## cubic RuSi (Pm-3m, no. 221), Ru–Si vacancy pair
r2SCAN + transition-state theory with r2SCAN vibrations results
remark: this method missed its lab check on diffusion in compounds
log10 D_d (D_d in cm²/s, diffusivity of the defect itself, T = 300 °C): -25.3

## two-atom system of uncharged I and Cs in free space, lowest state found, head-on (180° c.m. scattering), c.m. energies
scalar-relativistic CCSD(T) results
remark: not checked against measurements
closest-approach distance at 1 eV: 2.392 Å
closest-approach distance at 3 eV: 2.282 Å
closest-approach distance at 10 eV: 2.049 Å
closest-approach distance at 30 eV: 1.734 Å
closest-approach distance at 100 eV: 1.357 Å
closest-approach distance at 300 eV: 1.042 Å

## reaction Ru(tmm)(CO)3* + O* → Ru(CO)3* + CH2C(CH2)CH2O* on Ru(0001) precovered with 5.0 O per nm², 1.59 nm² cell, tmm: trimethylenemethane
harmonic transition-state theory on r2SCAN+rVV10//rev-vdW-DF2 results
remark: the same calculation in rev-vdW-DF2 missed its lab check on clean surfaces' barriers; the barrier may be too low, as DFT didn't follow the whole path; DFT didn't follow the whole path; the saddle is mainly another motion than the bond's breaking; may be too fast, as any rise to the separated fragments isn't counted
log10 of the forward rate constant in site⁻¹ s⁻¹ at 200 °C and unit coverages: -2.4
log10 of the forward rate constant in site⁻¹ s⁻¹ at 300 °C and unit coverages: 0.2
log10 of the forward rate constant in site⁻¹ s⁻¹ at 400 °C and unit coverages: 2.0

## methylated amorphous SiO2 as a model for SiOCH, with 2.8 Si–CH3 nm⁻² and 1.4 OH nm⁻², reaction O-H* + AlMe2(OiPr) → O-AlMe2* + iPrOH (AlMe2(OiPr) = isopropoxodimethylaluminium), at a gas pressure of 10 Pa, in a 1.45 nm² simulation cell
transition-state theory on optB88-vdW//r2SCAN+rVV10 results
remark: not checked against measurements; an upper limit; one patch of a glass that a learned potential made; the slab may have a lower form
E_a for desorption of the gaseous product (Arrhenius, 250 °C): 1.39 eV
250 °C desorption rate constant of the gaseous product, as log10(k/s⁻¹): 4.7

## two-atom system of uncharged Mg and Re in free space, lowest-energy electronic solution found, vs. two non-interacting atoms
scalar-relativistic CCSD(T) results
remark: not checked against measurements; lacks spin-orbit coupling, which matters here
interatomic potential energy U(r) at r = 1 Å: 110.1 eV
interatomic potential energy U(r) at r = 1.1 Å: 72.06 eV
interatomic potential energy U(r) at r = 1.2 Å: 47.28 eV
interatomic potential energy U(r) at r = 1.3 Å: 31.73 eV
interatomic potential energy U(r) at r = 1.4 Å: 21.94 eV
interatomic potential energy U(r) at r = 1.5 Å: 15.15 eV

## bilayer of a-Al2O3 on top of a-InGa3Zn2O8, O atom (bonded to 1 Al at 1.75 Å, 1 Ga at 1.85 Å and 1 Zn at 1.97 Å; 3.9 Å from the defect's centre; 0.2 Å into the amorphous InGa3Zn2O8 from the interface) at an O vacancy with added 2 H (charge +2; 0.9 Å into the amorphous InGa3Zn2O8 from the interface) in a stack
HSE06 results
remark: one small model of the interface; includes a wider rearrangement of the stack
ground-state intrinsic atomic orbital (IAO) charge on the oxygen atom: -0.96 e

## clean copper (100) surface, ordered monolayer of the carboxylic acid C11H5F17O2 (R-COOH → RCOO* + ½ H2, R = 1H,1H,2H,2H-perfluorodecyl), molecular coverage 2.25 nm⁻², 1 per periodic cell
BEEF-vdW on rev-vdW-DF2 geometries results
remark: not checked against measurements
energy change per molecule on reaction of the gas with the uncoated surface (negative if energy is released): -1.32 eV
work function of the bare surface: 4.73 eV

## In-Ga-O in the amorphous phase (In:Ga at. ratio 1:1), In atom (neighbours O at 2.08, 2.10, 2.20, 2.21, 2.24 and 2.35 Å; nearest metal In at 3.15 Å; 4.95 Å from the defect) at an O vacancy (charge +1; the missing O was bonded to 3 Ga; nearest metals Ga at 1.9 Å, Ga at 2.2 Å, Ga at 2.2 Å, Ga at 3.3 Å and In at 3.3 Å)
HSE06 on r2SCAN geometries results
remark: a learned potential made the glass; it may ionize in a larger cell; this form is never the stable one in HSE06
atomic s spin population ρ_s in the PAW sphere: 0.005 electrons
p spin population ρ_p inside the atom's PAW sphere: 0.003 electrons
n_d↑ − n_d↓ in the atom's PAW sphere: 0.001 electrons

## gaseous GaF(NH2)⁺, cation of: amidofluorogallium
ωB97M-V//ωB97X-D3(BJ) results
multiplicity of the most stable spin state: 1

## zinc-blende SiGe (F-43m), Hf migration by the interstitial mechanism, an ordered alloy, path: the lowest for long-range travel, charge 0
r2SCAN results
remark: a change of spin could lower the barrier; not checked against measurements
migration barrier E_m: 1.88 eV
migration volume (positive if pressure raises the barrier): 12.9 Å^3
minimum ∂E_m/∂ε_biax over orientations, (001) plane, tensile strain positive: -103 meV/%
biaxial strain sensitivity of the activation energy for migration, (001) plane, tension positive, signed maximum over orientations: -61 meV/%
(∂E_m/∂ε)_min over orientations, uniaxial stress along [110], tension positive: -110 meV/%
max. dE_m/dε over orientations (uniaxial stress ∥ [110], tensile ε > 0): 11 meV/%

## TiN (Fm-3m), Cl on N's site at the top of the slip by 1/2[1-10] on (110)
PBEsol on r2SCAN geometries results
remark: not checked against measurements
segregation energy at the site closest to the fault plane (negative = bound): -0.962 eV

## gas-phase dissociative electron attachment e⁻ + SnCl3(NHMe) → SnCl3 + NHMe⁻
PBE0-D3(BJ)//ωB97X-D3(BJ) results
remark: not checked against measurements
thermochemical onset at 0 K: 2.30 eV